Relaxed structures from a DFT study of Cu on Zn's site at the Se core of the 30° Shockley partial in ZnSe (F-43m)

They can include metastable forms and reference structures, such as a clean host or a free molecule. Learned potentials proposed many of the starting structures, and made any amorphous part.

The defect in the dipole's cell (CuSe288Zn287, charge +2, net moment 1 μB), relaxed in r2SCAN:
576
Lattice="21.4935 -19.6491 0.9503 20.2659 19.6491 -1.1305 0 0 16.0278" pbc="T T T"
Se 11.01 9.383 -0.519
Zn 27.243 10.268 -0.544
Se 27.234 12.709 -0.518
Se 15.702 6.125 -0.362
Zn 24.963 6.98 -0.419
Se 17.994 9.395 -0.376
Se 24.944 9.423 -0.444
Zn 13.334 10.192 -0.427
Zn 20.308 10.216 -0.381
Se 13.355 12.664 -0.432
Se 20.319 12.672 -0.367
Zn 15.685 13.468 -0.365
Zn 22.632 13.501 -0.406
Zn 22.733 3.69 -0.263
Se 22.671 6.137 -0.349
Zn 18.017 6.939 -0.337
Se 22.682 15.956 -0.347
Zn 18.07 16.763 -0.28
Se 20.444 2.858 -0.233
Se 25.248 -0.426 -0.066
Zn 20.608 0.411 -0.079
Zn 27.492 0.465 -0.093
Se 11.345 -0.38 0.044
Se 16.151 -3.677 0.133
Se 23.119 -3.684 0.096
Zn 18.452 -2.86 0.08
Zn 25.43 -2.885 0.126
Se 30.203 -3.629 0.234
Zn 11.517 -2.826 0.234
Se 27.867 -6.953 0.26
Se 13.91 -6.94 0.308
Zn 30.186 -6.13 0.333
Zn 9.259 -6.074 0.478
Se 9.208 -3.611 0.467
Zn 32.554 -2.912 0.571
Se 37.23 -3.716 0.653
Zn 4.734 -2.86 0.713
Se 4.941 -0.405 0.783
Se 32.77 -0.415 0.847
Se 39.69 -0.424 0.804
Zn 2.622 0.42 0.912
Zn 37.412 0.423 0.85
Se 37.59 2.87 1.05
Zn 5.139 3.672 1.18
Zn 33.086 3.799 1.193
Se 33.07 6.216 1.256
Zn 30.743 0.671 1.397
Se 30.758 3.037 1.444
Zn 7.526 6.904 1.441
Zn 28.415 7.037 1.444
Se 28.408 9.466 1.447
Se 9.873 2.727 1.524
Zn 26.084 13.519 1.506
Zn 12.185 3.601 1.645
Se 12.182 6.08 1.567
Se 26.136 6.164 1.58
Zn 14.503 6.909 1.63
Se 14.501 9.377 1.582
Se 21.471 9.402 1.619
Zn 16.822 10.196 1.624
Zn 23.776 10.234 1.567
Se 16.843 12.659 1.635
Se 23.778 12.682 1.588
Zn 19.165 13.483 1.643
Se 16.956 2.857 1.748
Se 23.903 2.858 1.747
Zn 26.165 3.727 1.658
Se 19.191 6.127 1.672
Zn 21.496 6.951 1.652
Se 19.221 15.942 1.708
Zn 21.544 16.785 1.675
Zn 19.261 3.675 1.758
Se 14.823 -0.414 1.936
Se 21.781 -0.419 1.937
Se 28.711 -0.409 1.935
Zn 17.12 0.41 1.914
Zn 24.065 0.413 1.918
Cu 10.163 0.33 2.035
Se 24.286 -16.777 2.096
Zn 19.648 -15.94 2.13
Se 19.624 -3.679 2.09
Zn 14.959 -2.86 2.12
Zn 21.93 -2.871 2.085
Se 19.707 -13.49 2.203
Se 26.676 -13.515 2.228
Zn 22.029 -12.669 2.195
Se 22.046 -10.214 2.212
Zn 17.418 -9.385 2.238
Zn 24.369 -9.411 2.238
Se 17.382 -6.939 2.213
Se 24.358 -6.949 2.196
Zn 26.679 -6.156 2.249
Zn 19.692 -6.13 2.174
Se 12.661 -3.678 2.235
Se 26.641 -3.681 2.151
Zn 28.962 -2.896 2.194
Zn 15.125 -12.632 2.28
Se 29.026 -10.266 2.339
Se 15.103 -10.196 2.31
Zn 12.731 -6.12 2.305
Zn 10.449 -9.359 2.443
Zn 31.342 -9.438 2.421
Se 31.354 -6.953 2.357
Se 10.418 -6.919 2.462
Zn 33.689 -6.176 2.517
Se 33.734 -3.695 2.577
Zn 8.134 -2.793 2.572
Se 5.842 -3.688 2.7
Zn 36.087 -2.898 2.66
Se 36.238 -0.431 2.838
Zn 40.892 0.422 2.795
Zn 6.044 0.478 2.846
Se 1.431 -0.406 2.907
Zn 33.992 0.465 2.872
Se 8.214 -0.454 3.072
Zn 36.482 3.722 3.065
Se 6.285 2.898 3.211
Se 34.158 2.891 3.172
Zn 31.909 7.037 3.269
Se 29.593 6.24 3.433
Zn 8.681 3.566 3.466
Zn 29.557 3.83 3.461
Se 8.686 6.06 3.461
Se 11.011 9.379 3.487
Zn 27.233 10.254 3.464
Se 27.226 12.686 3.494
Se 15.693 6.116 3.644
Zn 11.003 6.899 3.553
Zn 24.958 6.973 3.587
Se 17.99 9.389 3.63
Se 24.935 9.414 3.563
Zn 13.334 10.19 3.577
Zn 20.304 10.213 3.624
Se 13.357 12.663 3.574
Se 20.314 12.667 3.641
Zn 15.687 13.469 3.638
Zn 22.626 13.501 3.602
Se 13.435 2.836 3.676
Se 27.338 2.89 3.666
Zn 15.749 3.66 3.73
Zn 22.728 3.685 3.742
Se 22.666 6.132 3.656
Zn 18.009 6.933 3.668
Se 22.668 15.953 3.667
Zn 18.078 16.767 3.719
Se 20.439 2.854 3.772
Se 18.302 -0.414 3.926
Se 25.248 -0.427 3.938
Zn 13.647 0.396 3.928
Zn 20.597 0.407 3.92
Zn 27.492 0.464 3.912
Se 11.372 -0.473 4.026
Se 20.793 -16.775 4.118
Zn 23.127 -15.951 4.109
Se 16.137 -3.678 4.123
Se 23.119 -3.685 4.101
Zn 18.439 -2.862 4.078
Zn 25.43 -2.886 4.132
Se 23.186 -13.495 4.189
Zn 18.569 -12.661 4.213
Zn 25.518 -12.693 4.233
Se 18.57 -10.212 4.236
Se 25.536 -10.228 4.246
Zn 20.887 -9.4 4.214
Se 20.863 -6.946 4.181
Zn 16.208 -6.124 4.211
Zn 23.178 -6.144 4.19
Se 30.203 -3.629 4.241
Se 16.25 -13.484 4.27
Zn 13.937 -9.378 4.316
Zn 27.866 -9.435 4.33
Se 27.867 -6.955 4.268
Se 13.899 -6.939 4.3
Zn 30.186 -6.131 4.341
Zn 11.508 -2.896 4.271
Se 11.62 -10.182 4.427
Zn 9.271 -6.152 4.511
Se 9.234 -3.733 4.558
Zn 32.553 -2.912 4.577
Se 37.236 -3.714 4.657
Zn 4.715 -2.842 4.725
Se 4.838 -0.391 4.835
Se 39.711 -0.42 4.787
Zn 37.427 0.421 4.847
Se 32.768 -0.415 4.851
Zn 2.56 0.432 4.946
Se 37.594 2.87 5.054
Zn 5.113 3.695 5.215
Zn 33.085 3.796 5.194
Se 33.068 6.213 5.251
Zn 30.74 0.67 5.403
Se 30.756 3.035 5.448
Zn 7.524 6.897 5.448
Se 9.895 2.758 5.529
Zn 28.413 7.024 5.451
Se 28.407 9.45 5.452
Zn 26.072 13.499 5.51
Se 12.187 6.084 5.573
Se 26.133 6.157 5.585
Zn 14.505 6.912 5.636
Se 14.5 9.378 5.589
Se 21.464 9.395 5.626
Zn 16.82 10.195 5.63
Zn 23.769 10.224 5.574
Se 16.838 12.657 5.642
Se 23.766 12.669 5.596
Zn 19.158 13.481 5.648
Se 16.953 2.855 5.749
Zn 12.213 3.61 5.655
Zn 26.164 3.721 5.664
Se 19.187 6.124 5.677
Zn 21.492 6.946 5.658
Se 19.207 15.939 5.716
Zn 21.527 16.779 5.682
Se 23.901 2.854 5.752
Zn 19.258 3.673 5.762
Se 14.842 -0.421 5.94
Se 21.78 -0.422 5.934
Se 28.708 -0.41 5.941
Zn 17.133 0.41 5.915
Zn 24.063 0.41 5.921
Zn 10.041 0.3 5.957
Se 24.262 -16.766 6.118
Zn 19.654 -15.943 6.13
Se 19.622 -3.68 6.087
Zn 14.974 -2.866 6.127
Zn 21.928 -2.873 6.087
Se 19.709 -13.492 6.208
Zn 22.034 -12.674 6.196
Se 22.046 -10.218 6.217
Zn 17.415 -9.387 6.24
Zn 24.369 -9.415 6.243
Se 24.357 -6.951 6.203
Se 17.379 -6.941 6.211
Zn 19.69 -6.131 6.176
Se 26.64 -3.682 6.158
Zn 28.961 -2.897 6.201
Se 26.668 -13.498 6.251
Zn 15.124 -12.635 6.282
Se 29.026 -10.27 6.349
Se 15.101 -10.199 6.307
Zn 26.677 -6.157 6.256
Zn 12.742 -6.144 6.319
Se 12.69 -3.708 6.26
Zn 31.342 -9.441 6.426
Se 31.354 -6.955 6.363
Zn 10.458 -9.403 6.455
Se 10.442 -6.974 6.485
Zn 33.688 -6.177 6.522
Se 33.733 -3.697 6.582
Zn 8.111 -2.838 6.581
Se 5.817 -3.714 6.707
Zn 36.085 -2.898 6.662
Se 36.238 -0.429 6.832
Zn 6.014 0.41 6.844
Zn 40.86 0.424 6.808
Se 1.387 -0.411 6.932
Zn 33.992 0.467 6.873
Zn 36.48 3.724 7.068
Se 8.163 -0.524 7.222
Se 6.279 2.855 7.217
Se 34.155 2.895 7.178
Zn 31.915 7.007 7.275
Se 29.593 6.229 7.44
Zn 8.66 3.549 7.464
Zn 29.556 3.82 7.469
Se 8.684 6.042 7.473
Se 11.007 9.374 7.494
Zn 27.237 10.239 7.469
Se 27.232 12.673 7.496
Zn 11.002 6.893 7.556
Zn 24.959 6.967 7.593
Se 17.987 9.389 7.637
Se 24.936 9.407 7.568
Zn 13.33 10.187 7.583
Zn 20.301 10.21 7.631
Se 13.352 12.659 7.58
Se 20.305 12.664 7.648
Zn 15.68 13.466 7.644
Zn 22.617 13.493 7.606
Se 13.454 2.834 7.688
Se 27.336 2.885 7.673
Zn 15.764 3.665 7.737
Zn 22.731 3.684 7.747
Se 15.697 6.119 7.651
Se 22.667 6.129 7.662
Zn 18.012 6.934 7.675
Se 22.651 15.946 7.677
Zn 18.06 16.764 7.724
Se 20.443 2.854 7.775
Se 18.322 -0.414 7.925
Se 25.244 -0.429 7.945
Zn 20.611 0.408 7.923
Zn 27.489 0.46 7.919
Se 11.455 -0.462 8.032
Zn 13.709 0.39 7.953
Se 20.778 -16.774 8.131
Zn 23.108 -15.944 8.123
Se 16.158 -3.685 8.126
Se 23.115 -3.685 8.106
Zn 18.455 -2.863 8.083
Zn 25.427 -2.887 8.138
Se 23.179 -13.489 8.202
Zn 18.567 -12.66 8.216
Se 18.565 -10.21 8.241
Zn 20.884 -9.399 8.218
Se 20.859 -6.945 8.186
Zn 16.22 -6.131 8.218
Zn 23.175 -6.144 8.196
Se 30.204 -3.629 8.248
Se 16.246 -13.481 8.276
Zn 25.509 -12.684 8.25
Se 25.534 -10.221 8.258
Zn 13.946 -9.397 8.324
Zn 27.865 -9.435 8.336
Se 13.918 -6.96 8.308
Se 27.867 -6.954 8.275
Zn 30.186 -6.131 8.346
Zn 11.542 -2.884 8.276
Se 11.635 -10.218 8.432
Zn 9.286 -6.189 8.511
Se 9.268 -3.764 8.555
Zn 32.554 -2.911 8.583
Se 37.223 -3.718 8.663
Zn 4.697 -2.863 8.72
Se 39.679 -0.423 8.793
Se 4.798 -0.407 8.863
Se 32.772 -0.414 8.858
Zn 37.402 0.424 8.852
Zn 2.521 0.433 8.959
Se 37.583 2.871 9.062
Zn 5.113 3.68 9.208
Zn 33.085 3.795 9.205
Se 33.068 6.212 9.27
Zn 30.742 0.668 9.41
Zn 7.518 6.896 9.449
Se 30.756 3.034 9.457
Zn 28.413 7.014 9.457
Se 28.409 9.439 9.459
Zn 26.065 13.458 9.508
Se 9.902 2.746 9.557
Se 12.187 6.086 9.58
Se 26.132 6.152 9.593
Zn 14.509 6.913 9.642
Se 14.498 9.378 9.596
Se 21.463 9.392 9.632
Zn 16.819 10.193 9.637
Zn 23.768 10.212 9.578
Se 16.832 12.655 9.649
Se 23.757 12.657 9.6
Zn 12.234 3.619 9.659
Zn 26.163 3.717 9.672
Se 19.192 6.127 9.684
Zn 21.497 6.945 9.664
Zn 19.15 13.477 9.655
Se 19.188 15.935 9.722
Zn 21.502 16.775 9.683
Se 16.971 2.86 9.754
Se 23.9 2.853 9.76
Zn 19.272 3.678 9.768
Se 14.912 -0.425 9.949
Se 21.779 -0.42 9.946
Se 28.709 -0.41 9.948
Zn 17.187 0.417 9.926
Zn 24.063 0.41 9.931
Zn 10.325 0.366 10.025
Se 24.255 -16.768 10.127
Zn 19.64 -15.937 10.139
Se 19.624 -3.678 10.1
Zn 15.014 -2.87 10.133
Zn 21.93 -2.871 10.096
Se 19.702 -13.487 10.215
Zn 22.025 -12.667 10.204
Se 22.043 -10.212 10.225
Se 17.38 -6.94 10.225
Se 24.355 -6.948 10.211
Zn 19.691 -6.13 10.186
Se 12.733 -3.726 10.246
Se 26.639 -3.681 10.165
Zn 28.96 -2.897 10.208
Se 26.666 -13.512 10.26
Zn 15.123 -12.635 10.293
Se 15.1 -10.199 10.325
Zn 17.415 -9.387 10.25
Zn 24.366 -9.41 10.254
Zn 12.763 -6.165 10.323
Zn 26.677 -6.156 10.262
Se 29.024 -10.273 10.354
Zn 31.339 -9.441 10.431
Se 31.353 -6.956 10.37
Zn 10.471 -9.449 10.453
Se 10.471 -7.025 10.468
Zn 33.687 -6.177 10.529
Se 33.731 -3.696 10.59
Zn 8.119 -3.059 10.587
Se 5.792 -3.747 10.71
Zn 36.083 -2.897 10.673
Se 36.237 -0.43 10.849
Zn 40.816 0.43 10.811
Se 1.333 -0.413 10.93
Zn 5.822 0.445 10.901
Zn 33.991 0.465 10.886
Zn 36.477 3.724 11.079
Se 8.066 -0.595 11.179
Se 6.292 2.842 11.225
Se 34.154 2.892 11.189
Zn 31.914 7.02 11.294
Zn 8.692 3.566 11.502
Zn 29.557 3.824 11.478
Se 8.682 6.049 11.476
Se 29.593 6.234 11.451
Se 11.007 9.379 11.5
Zn 27.234 10.226 11.475
Se 27.231 12.66 11.499
Zn 11.004 6.901 11.563
Zn 24.959 6.964 11.601
Se 17.989 9.391 11.644
Se 24.933 9.404 11.576
Zn 13.332 10.19 11.591
Zn 20.302 10.207 11.638
Se 13.352 12.662 11.588
Zn 22.61 13.478 11.611
Se 13.477 2.85 11.691
Se 27.337 2.888 11.682
Zn 15.789 3.675 11.74
Se 15.705 6.127 11.657
Se 22.667 6.13 11.671
Zn 18.02 6.937 11.681
Se 20.3 12.659 11.654
Zn 15.682 13.468 11.654
Se 22.622 15.93 11.675
Zn 18.063 16.767 11.739
Se 20.445 2.856 11.786
Zn 22.733 3.685 11.757
Zn 13.794 0.421 11.935
Zn 20.616 0.41 11.941
Zn 27.491 0.462 11.927
Se 11.541 -0.47 12.008
Se 18.326 -0.411 11.956
Se 25.245 -0.426 11.953
Se 20.768 -16.77 12.137
Zn 23.099 -15.936 12.126
Se 23.117 -3.682 12.115
Zn 18.46 -2.86 12.099
Zn 25.428 -2.885 12.146
Se 23.174 -13.484 12.208
Zn 18.565 -12.659 12.227
Zn 20.883 -9.397 12.228
Se 20.86 -6.943 12.195
Zn 16.221 -6.128 12.233
Zn 23.175 -6.141 12.204
Se 16.161 -3.681 12.151
Zn 11.601 -2.918 12.249
Se 16.246 -13.482 12.286
Zn 25.507 -12.69 12.257
Se 18.566 -10.21 12.251
Se 25.533 -10.226 12.264
Zn 13.941 -9.388 12.34
Zn 27.863 -9.435 12.341
Se 27.866 -6.954 12.281
Se 13.913 -6.947 12.335
Se 30.202 -3.629 12.255
Zn 30.185 -6.131 12.354
Se 11.628 -10.201 12.464
Zn 9.308 -6.303 12.49
Se 9.356 -3.88 12.485
Zn 32.553 -2.912 12.592
Se 37.225 -3.716 12.674
Zn 4.655 -2.901 12.722
Se 4.657 -0.435 12.846
Se 39.689 -0.421 12.821
Se 32.77 -0.415 12.868
Zn 37.408 0.422 12.87
Zn 2.411 0.461 12.958
Se 37.584 2.87 13.071
Zn 5.122 3.675 13.22
Zn 33.085 3.797 13.215
Se 33.069 6.215 13.281
Zn 30.742 0.67 13.42
Se 30.757 3.036 13.466
Zn 7.518 6.9 13.458
Zn 28.415 7.027 13.468
Se 28.41 9.455 13.472
Zn 26.075 13.483 13.513
Se 8.143 -0.584 13.643
Se 9.958 2.811 13.556
Se 12.203 6.119 13.586
Se 26.135 6.16 13.602
Se 14.506 9.392 13.603
Se 21.468 9.398 13.64
Zn 16.827 10.201 13.646
Zn 23.774 10.222 13.587
Se 23.769 12.67 13.603
Zn 12.278 3.663 13.667
Zn 26.165 3.724 13.681
Se 19.193 6.129 13.693
Zn 14.525 6.931 13.65
Zn 21.498 6.949 13.673
Se 16.839 12.662 13.657
Zn 19.159 13.481 13.666
Se 19.203 15.939 13.733
Zn 21.52 16.775 13.704
Se 16.966 2.863 13.769
Se 23.903 2.857 13.769
Zn 19.27 3.679 13.779
Zn 17.162 0.419 13.949
Zn 24.067 0.413 13.941
Se 14.873 -0.411 13.983
Se 21.783 -0.418 13.961
Se 28.709 -0.409 13.956
Zn 10.405 0.423 13.961
Se 24.251 -16.76 14.129
Se 19.626 -3.678 14.113
Zn 15.002 -2.858 14.149
Zn 21.932 -2.87 14.107
Zn 19.64 -15.937 14.15
Se 19.703 -13.487 14.224
Zn 22.025 -12.669 14.216
Se 22.044 -10.213 14.233
Se 17.383 -6.939 14.237
Se 24.356 -6.947 14.217
Zn 19.694 -6.129 14.196
Se 26.639 -3.68 14.172
Zn 28.961 -2.896 14.215
Se 26.666 -13.519 14.265
Zn 15.124 -12.633 14.303
Se 15.102 -10.197 14.334
Zn 17.417 -9.386 14.26
Zn 24.366 -9.409 14.259
Zn 26.677 -6.155 14.269
Zn 12.747 -6.13 14.341
Se 12.707 -3.683 14.286
Se 29.023 -10.27 14.359
Zn 31.34 -9.441 14.44
Se 31.353 -6.955 14.377
Zn 8.137 -3.013 14.392
Zn 10.463 -9.402 14.488
Se 10.448 -6.967 14.526
Zn 33.688 -6.177 14.538
Se 33.732 -3.697 14.598
Se 5.819 -3.716 14.687
Zn 36.084 -2.898 14.682
Zn 5.922 0.455 14.727
Zn 40.842 0.427 14.844
Se 36.237 -0.43 14.86
Zn 33.992 0.466 14.894
Se 1.366 -0.415 14.977
Zn 36.479 3.724 15.088
Se 6.345 2.823 15.206
Se 34.156 2.893 15.196
Zn 31.913 7.028 15.301
Zn 8.733 3.584 15.524
Zn 29.558 3.828 15.485
Se 8.686 6.064 15.479
Se 29.594 6.239 15.458
Zn 11.007 6.905 15.577
Se 13.456 2.855 15.707
Se 27.338 2.89 15.689
Zn 15.772 3.67 15.756
Zn 13.653 0.411 15.943
Se 18.317 -0.412 15.965
Se 20.777 -16.771 16.144
Zn 23.108 -15.941 16.142
Se 23.178 -13.488 16.217
Zn 18.567 -12.659 16.236
Zn 20.886 -9.398 16.236
Se 20.862 -6.944 16.203
Zn 16.217 -6.124 16.24
Zn 23.177 -6.142 16.212
Se 16.248 -13.482 16.294
Zn 25.508 -12.684 16.261
Se 18.569 -10.211 16.259
Se 25.534 -10.223 16.268
Zn 13.943 -9.38 16.345
Zn 27.865 -9.434 16.349
Se 11.63 -10.193 16.473
